First-principles data

crystal & space group & method & result \\
\hline
LiSrGdS3 & C2/m & r²SCAN & unsigned quadrupole coupling constant (QCC) of Sr 23.7 MHz; position of the highest-frequency peak in the strontium NQR spectrum 3.94 MHz; EFG tensor eigenvalue V$_{zz}$ for Gd -2.02 ×10²¹ V/m²; η$_Q$(Gd) 0.54; unsigned quadrupole coupling constant (QCC) of Gd 62.0 MHz; position of the highest-frequency peak in the gadolinium NQR spectrum 32.5 MHz \\
Sr$_2$NiRuIn$_4$ & Amm2 & r²SCAN & unsigned quadrupole coupling constant (QCC) of Ru 46.2 MHz; position of the highest-frequency peak in the ruthenium NQR spectrum 13.0 MHz \\
Gd2ZnSb4 & P-4m2 & r2SCAN+rVV10 & unsigned quadrupole coupling constant (QCC) of Zn 3.14 MHz; position of the highest-frequency peak in the zinc NQR spectrum 0.941 MHz \\
SrMg$_3$(CO$_3$)$_4$ & R32 & r²SCAN & unsigned quadrupole coupling constant (QCC) of Mg 1.98 MHz; position of the highest-frequency peak in the magnesium NQR spectrum 0.591 MHz \\
BaPd$_2$InAl & P4/nmm & r²SCAN & unsigned quadrupole coupling constant (QCC) of In 14.8 MHz; position of the highest-frequency peak in the indium NQR spectrum 2.47 MHz; EFG tensor eigenvalue V$_{zz}$ for Al -0.80 ×10²¹ V/m²; η$_Q$(Al) 0.00; unsigned quadrupole coupling constant (QCC) of Al 2.83 MHz; position of the highest-frequency peak in the aluminum NQR spectrum 0.848 MHz \\
NbVPd4 & Pmmm & r²SCAN & unsigned quadrupole coupling constant (QCC) of V 2.66 MHz; position of the highest-frequency peak in the vanadium NQR spectrum 0.526 MHz \\
MnTi(BO$_3$)$_2$ & R$\bar{3}$ & r2SCAN+U & unsigned quadrupole coupling constant (QCC) of Ti 7.67 MHz; position of the highest-frequency peak in the titanium NQR spectrum 1.64 MHz; EFG tensor eigenvalue V$_{zz}$ for B 2.76 ×10²¹ V/m²; η$_Q$(B) 0.00; unsigned quadrupole coupling constant (QCC) of B 2.71 MHz; position of the highest-frequency peak in the boron NQR spectrum 1.36 MHz \\
Sr2MnRh3Sb4 & P-4m2 & r²SCAN & unsigned quadrupole coupling constant (QCC) of Mn 11.1 MHz; position of the highest-frequency peak in the manganese NQR spectrum 3.34 MHz \\
Hf$_2$NbZn$_6$ & P6/mmm & r²SCAN & unsigned quadrupole coupling constant (QCC) of Nb 116 MHz; position of the highest-frequency peak in the niobium NQR spectrum 19.3 MHz; EFG tensor eigenvalue V$_{zz}$ for Zn 4.81 ×10²¹ V/m²; η$_Q$(Zn) 0.11; unsigned quadrupole coupling constant (QCC) of Zn 14.2 MHz; position of the highest-frequency peak in the zinc NQR spectrum 4.25 MHz \\
BaCu2P4 & Fddd & r²SCAN & unsigned quadrupole coupling constant (QCC) of Cu 8.21 MHz; position of the highest-frequency peak in the copper NQR spectrum 4.26 MHz; EFG tensor eigenvalue V$_{zz}$ for P -10.6 ×10²¹ V/m²; η$_Q$(P) 0.71 \\
SrMgSi & Pnma & r²SCAN & unsigned quadrupole coupling constant (QCC) of Mg 3.41 MHz; position of the highest-frequency peak in the magnesium NQR spectrum 1.02 MHz; EFG tensor eigenvalue V$_{zz}$ for Si 2.10 ×10²¹ V/m²; η$_Q$(Si) 0.40 \\
NaGeNbO$_5$ & P2$_1$/c & r²SCAN & unsigned quadrupole coupling constant (QCC) of Ge 9.68 MHz; position of the highest-frequency peak in the germanium NQR spectrum 1.48 MHz; EFG tensor eigenvalue V$_{zz}$ for Nb 4.31 ×10²¹ V/m²; η$_Q$(Nb) 0.55; unsigned quadrupole coupling constant (QCC) of Nb 33.3 MHz; position of the highest-frequency peak in the niobium NQR spectrum 5.42 MHz \\
HgInIBr$_4$ & C2/m & r2SCAN+rVV10 & unsigned quadrupole coupling constant (QCC) of I 1003 MHz; position of the highest-frequency peak in the iodine NQR spectrum 271 MHz \\
MoCrGa & I4mm & r²SCAN & unsigned quadrupole coupling constant (QCC) of Cr 6.54 MHz; position of the highest-frequency peak in the chromium NQR spectrum 3.27 MHz; EFG tensor eigenvalue V$_{zz}$ for Ga -4.68 ×10²¹ V/m²; η$_Q$(Ga) 0.00; unsigned quadrupole coupling constant (QCC) of Ga 19.3 MHz; position of the highest-frequency peak in the gallium NQR spectrum 9.67 MHz \\
BaZnAsO & P$\bar{3}$m1 & r²SCAN & unsigned quadrupole coupling constant (QCC) of Zn 4.11 MHz; position of the highest-frequency peak in the zinc NQR spectrum 1.23 MHz; EFG tensor eigenvalue V$_{zz}$ for As 18.3 ×10²¹ V/m²; η$_Q$(As) 0.00; unsigned quadrupole coupling constant (QCC) of As 137 MHz; position of the highest-frequency peak in the arsenic NQR spectrum 68.7 MHz \\
InCrF4 & C2/c & r2SCAN+U & unsigned quadrupole coupling constant (QCC) of Cr 15.5 MHz; position of the highest-frequency peak in the chromium NQR spectrum 7.77 MHz \\